DFT results

Compound & Case & Theory & net magnetic moment μ [Bohr magnetons per atom] \\
\hline
FeAl & (110) surface slab, ca. 8 Å thick & r2SCAN meta-GGA & 1.07 \\
Cu$_2$Sb & (100) surface slab, thickness ~8 Å, Mn replacing the outermost Cu atoms & DFT (PBE) & 1.29 \\